ordered Hf0.25Zr0.75TiGe in Amm2
functional: PBEsol
DOS near EF (about ±0.4 eV): 0.897 states/eV per atom
energy relative to the composition-weighted average of HfTiGe and ZrTiGe in their I4/mmm forms: 0.349 meV/atom

Ba2InTe4 in P21/m, neutral In-on-Te antisite (site 2 of 3), 28-atom cell
functional: HSE06
remark: doubtful
DOS near EF (about ±0.4 eV): 0.128 states/eV per atom

U2MoWN8 in I4/mmm
functional: PBEsol
DOS near EF (about ±0.4 eV): 0.521 states/eV per atom
maximum phonon frequency at Γ (simulation cell): 718.6 cm⁻¹

CuAl2-type CuIn2
functional: GAM
DOS near EF (about ±0.4 eV): 0.362 states/eV per atom

Ir3Rh2 in I4/mmm, Cu substituting for Rh, 1 in 10
functional: LDA
DOS near EF (about ±0.4 eV): 1.110 states/eV per atom

LaCu4AsP2 in P4/nmm, neutral Cu-on-La antisite, 32-atom cell
functional: r²SCAN
DOS near EF (about ±0.4 eV): 0.237 states/eV per atom

In8P7As in Pmmm, Ru substituting for In (site 1 of 4), 1 in 16
functional: HSE06
DOS near EF (about ±0.4 eV): 0.290 states/eV per atom

Lu4Rh7Ge6 in Im-3m
functional: HSE06
DOS near EF (about ±0.4 eV): 0.313 states/eV per atom

tetragonal Fe2B in I4/mcm, C substituting for B, 1 in 8
functional: r²SCAN+rVV10
DOS near EF (about ±0.4 eV): 0.458 states/eV per atom
spin polarisation of the electronic states near the Fermi level: -43.45 %
total spin moment ms of the cell: 36.78 μ_B
largest on-site spin moment: 2.509 μ_B

Ca2ScRh7P3 in I-4m2, neutral phosphorus vacancy (5-fold site), 26-atom supercell
functional: HSE06
DOS near EF (about ±0.4 eV): 0.444 states/eV per atom

γ-vanadium dihydride in Fm-3m, neutral oxygen interstitial, 24-atom supercell
functional: TASK
DOS near EF (about ±0.4 eV): 0.383 states/eV per atom
spin polarisation of the electronic states near the Fermi level: 39.62 %
total spin moment ms of the cell: 12 μ_B
largest on-site spin moment: 1.525 μ_B

Cu3AsS4 in I-42m
functional: PBEsol
DOS near EF (about ±0.4 eV): 0.271 states/eV per atom

B1 plutonium monoselenide
functional: rVV10
DOS near EF (about ±0.4 eV): 2.981 states/eV per atom
spin polarisation of the electronic states near the Fermi level: 92.00 %
G_VRH: 33.88 GPa
Young's modulus E in the Hill approximation: 86.15 GPa
elastic modulus C11: 168.9 GPa
elastic modulus C12: 9.76 GPa

SbSe in Cm
functional: rev-vdW-DF2
DOS near EF (about ±0.4 eV): 0.171 states/eV per atom

LaAu2ZnAl2 in C2/m, substitutional nickel on the gold site, substituted fraction x = 1/8
functional: PBEsol
DOS near EF (about ±0.4 eV): 0.521 states/eV per atom

RuPdP in F-43m, substitutional platinum on the palladium site, substituted fraction x = 1/8
functional: r²SCAN
DOS near EF (about ±0.4 eV): 0.422 states/eV per atom

La4CuO7 in C2/m
functional: HSE06
DOS near EF (about ±0.4 eV): 0.043 states/eV per atom

Ti3Fe8Al in R3m, neutral titanium vacancy (next to 1 Al, 12 Fe and 3 Ti), 36-atom supercell
functional: r²SCAN
remark: doubtful: the average over energy may be far from the value at the Fermi level itself, and can even change the other way
DOS near EF (about ±0.4 eV): 0.600 states/eV per atom

α-bismuth, substitutional antimony, substituted fraction x = 1/32
functional: r²SCAN
remark: doubtful
DOS near EF (about ±0.4 eV): 0.135 states/eV per atom

Ba2Pt3Ga in Pmm2
functional: HSE06
DOS near EF (about ±0.4 eV): 0.400 states/eV per atom

LaIr2SnGe in Cmme, substitutional platinum on the iridium site (5-fold site), substituted fraction x = 1/12
functional: vdW-DF-cx
DOS near EF (about ±0.4 eV): 0.554 states/eV per atom

VNi in P4/nmm, neutral V vacancy, 32-atom cell
functional: PBEsol
DOS near EF (about ±0.4 eV): 0.980 states/eV per atom

CaScHf2N4 in Imma, neutral hafnium vacancy (site 2 of 2), 32-atom supercell
functional: BEEF-vdW
DOS near EF (about ±0.4 eV): 0.121 states/eV per atom

WMnPd14 in P4/mmm, neutral palladium vacancy (site 3 of 5), 32-atom supercell
functional: HSE06
DOS near EF (about ±0.4 eV): 0.606 states/eV per atom
spin polarisation of the electronic states near the Fermi level: -13.47 %
total spin moment ms of the cell: 9.666 μ_B
largest on-site spin moment: 4.466 μ_B

Ni3Sn7 in Im-3m, neutral Sn-on-Ni antisite, 40-atom cell
functional: PBEsol
remark: doubtful
DOS near EF (about ±0.4 eV): 0.482 states/eV per atom

Y8RuCu2 in C2/m
functional: WC
DOS near EF (about ±0.4 eV): 0.883 states/eV per atom

Zr2Nb2CN in P4mm
functional: HSE06
DOS near EF (about ±0.4 eV): 0.474 states/eV per atom

Ba2Au3CuAs4 in C222, substitutional lithium on the gold site (5-fold site), substituted fraction x = 1/9
functional: PBEsol
DOS near EF (about ±0.4 eV): 0.356 states/eV per atom

Rh3Zn in I4/mmm, Li substituting for Zn, 1 in 8
functional: HSE06
DOS near EF (about ±0.4 eV): 0.575 states/eV per atom

In6ReO12 in R-3, neutral oxygen vacancy (3-fold site), 38-atom supercell
functional: PBEsol
remark: doubtful: the moment doesn't fit the electron count, so bands are partly filled on this k-mesh
DOS near EF (about ±0.4 eV): 0.189 states/eV per atom
spin polarisation of the electronic states near the Fermi level: 55.29 %
total spin moment ms of the cell: 3.567 μ_B
largest on-site spin moment: 1.263 μ_B

PtCu6Zn in P4/mmm, neutral zinc-on-copper antisite (site 1 of 2), 32-atom supercell
functional: r²SCAN+D3(BJ)-ATM+SOC
DOS near EF (about ±0.4 eV): 0.275 states/eV per atom

Zr3CuAl3Ge2 in P-62m, neutral aluminum vacancy, 27-atom supercell
functional: r²SCAN+SOC
DOS near EF (about ±0.4 eV): 0.474 states/eV per atom